Simulation summary

MgSbF5 in P21/c / r²SCAN / formation energy: -3.02 eV per atom
ordered Ba0.5Sr0.5O in R-3m / r²SCAN, harmonic / lowest optical phonon at Γ (negative if imaginary) by r2SCAN: 77 cm⁻¹ / highest phonon at Γ without the LO shift by r2SCAN: 411 cm⁻¹ / lowest phonon among the waves that double the cell (negative if imaginary) by r2SCAN: 52 cm⁻¹ / most imaginary phonon (negative, or 0 if there is none) by r2SCAN: 0 cm⁻¹ / top of the phonon spectrum by r2SCAN: 439 cm⁻¹ / mean phonon frequency by r2SCAN: 189 cm⁻¹
LiCd2InTe4 in I-42m / r²SCAN+rVV10 / magnetic moment: 0.00 μB per atom
Al2VO5 in Cmcm / r²SCAN+U+rVV10 / density: 3.85 g/cm³ / energy above competing phases: 54 meV/atom
Li2Ta4O11 in R-3c, (10-17) surface / r²SCAN / surface energy: 1.16 J/m²
CsCrV2O7 in P2/c / r²SCAN+U / formation energy: -2.39 eV per atom
LaMn6Ge6 in P6/mmm / r²SCAN / largest atomic moment: 2.53 μB / magnetisation: 0.79 T
Pr4AsS3 in Pm-3m / r²SCAN+rVV10 / formation energy: -2.21 eV per atom
KGe2V3O9 in P63/mmc / r²SCAN+U / magnetic moment: 0.00 μB per atom
ZnAl2Se2S2 in C2 / derived from r²SCAN and from AFQMC on cohesion (with the RPA's size correction) / cohesive energy by AFQMC per volume: 0.1756 eV/Å³
NiVO4 in C2/c / HSE06 / largest atomic moment: 0.91 μB / magnetisation: 0.00 T / lead of parallel spins over the best other order: 0.0 meV per magnetic atom
NaMo6Se8 in R-3, double counting: fixed, kelvin: 600 / PBEsol+DMFT at 600 K with a fixed double counting, paramagnetic / paramagnet's gap by DMFT: 0.0 eV / mass enhancement by DMFT: 1.12 / electronic heat capacity coefficient γ by DMFT, per formula unit: 26.0 mJ/(mol K²) / paramagnet's largest lasting local moment along one axis by DMFT: 0.10 μB / largest instantaneous local moment along one axis by DMFT: 1.73 μB